First-principles data

beta-gallium oxide in No. 12, vacancy on the Ga sublattice, charge -3, on the Ga site with 4 O at 1.84 to 1.87 Å, atom: Ga with 6 O at 1.94 to 2.01 Å, part of the defect by PBEsol ΔSCF on r2SCAN geometries (remark: such values missed their lab check, which had only other elements) -> ΔE_B(Ga 2p) relative to the perfect-crystal Ga site average -1.81 eV